Simulation summary

Formula	Symmetry	Functional	Result
ZrCe$_{2}$Sr$_{3}$P$_{6}$	C2/m, monoclinic	r2SCAN+rVV10	m$_{h}$* along b 0.78 m_0; effective hole mass parallel to a 0.78 m_0; hole effective mass perpendicular to the ab plane 1.3 m_0
InLiNaF$_{5}$	C2/c, monoclinic	r²SCAN	effective hole mass parallel to a 3.5 m_0; m$_{h}$* along b 14 m_0
CaFe$_{2}$Sb$_{2}$P$_{6}$O$_{24}$	R$\bar{3}$, rhombohedral	r2SCAN+U	m* of holes parallel to the (001) plane 37 m_0; c-axis hole effective mass 38 m_0
Ni$_{2}$GeSe$_{4}$	Pnma, orthorhombic	r²SCAN	effective hole mass parallel to a 1.2 m_0; c-axis hole effective mass 2.2 m_0; m$_{h}$* along b 3.4 m_0
InMgTbCl$_{6}$	P$\bar{3}$1c, trigonal	r2SCAN+rVV10	m* of holes parallel to the (001) plane 1.3 m_0; c-axis hole effective mass 0.70 m_0
WAlScO$_{6}$	P$\bar{3}$1c, trigonal	r²SCAN	m* of holes parallel to the (001) plane 7.4 m_0; c-axis hole effective mass 1.2 m_0
Mo$_{3}$Fe$_{2}$Li$_{2}$O$_{12}$	Pbcn, orthorhombic	r2SCAN+U	m$_{h}$* along b 49 m_0
CsLuBeSe3	Cmcm	r2SCAN+rVV10	effective hole mass parallel to a 0.23 m_0; c-axis hole effective mass 2.2 m_0; m$_{h}$* along b 6.0 m_0
NbKSe$_{2}$	P6$_{3}$/mmc, hexagonal	r²SCAN	m* of holes parallel to the (001) plane 0.79 m_0; c-axis hole effective mass 0.45 m_0
WMo3Te2Se6	P-6m2	r2SCAN+rVV10	m* of holes parallel to the (001) plane 0.61 m_0
ZrSe$_{3}$O$_{9}$	Cc, monoclinic	r²SCAN	valence-band hole effective mass at an angle of 6° to the reciprocal axis a* 3.1 m_0; m$_{h}$* along b 10 m_0; m$_{h}$* (6° from c) 16 m_0
PaPdRbS$_{3}$	Cmcm, orthorhombic	r2SCAN+rVV10	effective hole mass parallel to a 0.71 m_0; c-axis hole effective mass 3.7 m_0; m$_{h}$* along b 25 m_0
AgXeF$_{9}$	I4/m, tetragonal	r2SCAN+rVV10	m* of holes parallel to the (001) plane 3.1 m_0
CsCrN$_{6}$H$_{18}$Cl$_{4}$O$_{8}$	R$\bar{3}$, rhombohedral	r2SCAN+U+rVV10	m* of holes parallel to the (001) plane 7.4 m_0
PdCo$_{2}$Cs$_{2}$Se$_{4}$	Fmmm, orthorhombic	r2SCAN+rVV10	m$_{h}$* along b 2.4 m_0; effective hole mass parallel to a 6.5 m_0; c-axis hole effective mass 28 m_0
LiTlPdO4	Imma	r²SCAN	m$_{h}$* along b 0.87 m_0; c-axis hole effective mass 1.8 m_0; effective hole mass parallel to a 3.0 m_0
Sm$_{2}$PrCs$_{3}$Se$_{6}$	C2/m, monoclinic	r2SCAN+rVV10	m$_{h}$* along b 0.59 m_0; effective hole mass parallel to a 0.59 m_0; hole effective mass perpendicular to the ab plane 3.6 m_0
AmLi$_{5}$O$_{6}$	C2/m, monoclinic	r²SCAN	m$_{h}$* along b 2.8 m_0; valence-band hole effective mass at an angle of 6° to the reciprocal axis a* 4.8 m_0; m$_{h}$* (6° from c) 10 m_0
LiNaSeO$_{4}$	I$\bar{4}$, tetragonal	r²SCAN	m* of holes parallel to the (001) plane 18 m_0; c-axis hole effective mass 15 m_0
Bi2PdF8	C2/m	r2SCAN+rVV10	m$_{h}$* along b 3.0 m_0; hole eff. mass (3° from a) 3.5 m_0; hole eff. mass (3° from ab-plane normal) 28 m_0
SrGeO$_{3}$	C2/c, monoclinic	r²SCAN	hole effective mass m$_{h}$* at 3° to the [10$\bar{1}$] axis 1.9 m_0; m$_{h}$* along b 7.0 m_0; hole eff. mass (28° from ab-plane normal) 19 m_0
Hf2CoRhAs2	Pm	r²SCAN	m$_{h}$* along b 0.40 m_0; valence-band hole effective mass at an angle of 3° to the reciprocal axis a* 0.60 m_0; m$_{h}$* (3° from c) 3.1 m_0
PdCs$_{2}$F$_{4}$	P4/mmm, tetragonal	r²SCAN	c-axis hole effective mass 0.89 m_0
TiTlF$_{4}$	C2/c, monoclinic	r2SCAN+U	c-axis hole effective mass 11 m_0; m$_{h}$* along b 33 m_0